DFT results

Crystal & Space group & Functional & Unit cell dimension a [Å] & c-axis lattice parameter [Å] \\
\hline
MnSr2O3F & P4/nmm, No. 129 & PBE+U & 3.853 & 13.58 \\